According to PET-OMAD-S (machine-learned potential), BeZnSTe in R3m, No. 160 (-0.8% strain applied along the [0001] axis) has an elastic strain energy of 0.494 meV per atom and a σ (uniaxial, tension positive) of -0.949 GPa.
At the DFT-r2SCAN level, KRbTl2O2 in Cm, No. 8 (biaxial ε∥ = -1.6%, (010) plane) shows an elastic strain energy of 2.020 meV per atom and a half-trace of the in-plane stress tensor (compression negative) of -0.835 GPa.
At the DFT-PBEsol level, Ge2N2O in Imm2, No. 44 (+1.6% equibiaxial strain in (001), other strain components zero) shows an elastic strain energy of 5.243 meV per atom and a half-trace of the in-plane stress tensor (compression negative) of 3.823 GPa.
According to DFT-r2SCAN, KLi2F3 in Immm, No. 71 (+1.6% equibiaxial strain in (010), other strain components zero) has an elastic strain energy of 2.137 meV per atom and a half-trace of the in-plane stress tensor (compression negative) of 1.799 GPa.
According to SevenNet-0 (machine-learned potential), Y2Ni2Te in P-6m2, No. 187 (biaxial ε∥ = +1%, (0001) plane) has an elastic strain energy of 1.649 meV per atom and a half-trace of the in-plane stress tensor (compression negative) of 1.169 GPa.
At the DFT-r2SCAN level, Al5PBi2Sb2 in R3m, No. 160 (+1.6% equibiaxial strain in (0001), other strain components zero) shows an elastic strain energy of 5.937 meV per atom and a half-trace of the in-plane stress tensor (compression negative) of 2.002 GPa.
According to optPBE-vdW, lithium niobite (LiNbO2) (+2% strain applied along the [11-20] axis) has an elastic strain energy of 4.222 meV per atom and a σ (uniaxial, tension positive) of 7.150 GPa.
At the PET-MAD-S 1.6 (machine-learned potential) level, chalcopyrite zinc tin nitride (+2% strain applied along the [001] axis) shows an elastic strain energy of 1.863 meV per atom and a σ (uniaxial, tension positive) of 2.299 GPa.
At the PET-OMAD-S+D3(BJ) (machine-learned potential) level, cubic boron monoarsenide (+1% strain applied along the [001] axis) shows an elastic strain energy of 0.920 meV per atom and a σ (uniaxial, tension positive) of 2.176 GPa.
At the PET-OMAD-S (machine-learned potential) level, Rb2NaP in P6_3/mmc, No. 194 (biaxial ε∥ = +0.75%, (0001) plane) shows an elastic strain energy of 0.373 meV per atom and a half-trace of the in-plane stress tensor (compression negative) of 0.238 GPa.
At the vdW-DF level, wurtzite cadmium(II) selenide (+2% equibiaxial strain in (10-10), other strain components zero) shows an elastic strain energy of 7.194 meV per atom and a half-trace of the in-plane stress tensor (compression negative) of 1.766 GPa.
At the DFT-r2SCAN level, Al4NP2Sb in P-4m2, No. 115 (biaxial ε∥ = -1.6%, (110) plane) shows an elastic strain energy of 4.946 meV per atom and a half-trace of the in-plane stress tensor (compression negative) of -2.644 GPa.
According to r²SCAN+rVV10, ThCdNAs in R-3m (+0.75% uniaxial strain along [11-20]) has an elastic strain energy of 0.460 meV per atom and a σ (uniaxial, tension positive) of 0.948 GPa.
According to DFT-r2SCAN, MgAl2O4 spinel in Fd-3m (+2.4% uniaxial strain along [111]) has an elastic strain energy of 6.150 meV per atom and a σ (uniaxial, tension positive) of 8.709 GPa.
At the DFT-PBEsol level, Rb3CdH5 in I4/mcm, No. 140 (biaxial ε∥ = +0.8%, (001) plane) shows an elastic strain energy of 0.200 meV per atom and a half-trace of the in-plane stress tensor (compression negative) of 0.192 GPa.
At the DFT-PBEsol level, Al2B3N5 in I-4m2, No. 119 (biaxial ε∥ = -2%, (100) plane) shows an elastic strain energy of 14.84 meV per atom and a half-trace of the in-plane stress tensor (compression negative) of -15.92 GPa.
At the PET-OMAD-S (machine-learned potential) level, CuBC4N4 (copper(I) tetracyanoborate) in P-43m, No. 215 (+2.4% equibiaxial strain in (111), other strain components zero) shows an elastic strain energy of 7.571 meV per atom and a half-trace of the in-plane stress tensor (compression negative) of 3.130 GPa.
At the DFT-r2SCAN level, wurtzite indium monoantimonide (+5.4% shear deformation between [1-100] and [0001]) shows an elastic strain energy of 5.614 meV per atom and a shearing stress (τ) of 0.954 GPa.
At the DFT-r2SCAN level, Mg5ZnTe6 in P-31m, No. 162 (-2% strain applied along the [0001] axis) shows an elastic strain energy of 2.879 meV per atom and a σ (uniaxial, tension positive) of -1.778 GPa.
According to DFT-r2SCAN, Sr6Ca2N4Se in R3m (+0.8% biaxial strain in the (0001) plane) has an elastic strain energy of 0.816 meV per atom and a half-trace of the in-plane stress tensor (compression negative) of 0.602 GPa.
At the GFN1-xTB (tight binding) level, SnGe12Si3 in P3m1 (+3% biaxial strain in the (0001) plane) shows an elastic strain energy of 16.75 meV per atom and a half-trace of the in-plane stress tensor (compression negative) of 3.495 GPa.
According to DFT-r2SCAN, Al4SiC4 in P6_3mc, No. 186 (biaxial ε∥ = +1.5%, (0001) plane) has an elastic strain energy of 7.377 meV per atom and a half-trace of the in-plane stress tensor (compression negative) of 6.819 GPa.
According to PBEsol+D3, InS (indium(II) sulfide) in Pnnm, No. 58 (biaxial ε∥ = +1%, (001) plane) (remark: doubtful: it relaxed to a cell whose proportions differ from the given one's by over 8%) has an elastic strain energy of 1.444 meV per atom and a half-trace of the in-plane stress tensor (compression negative) of 1.014 GPa.
According to HISS, In2Al5As4Bi3 in R3m (+1.6% uniaxial strain along [1-100]) has an elastic strain energy of 2.142 meV per atom and a σ (uniaxial, tension positive) of 1.470 GPa.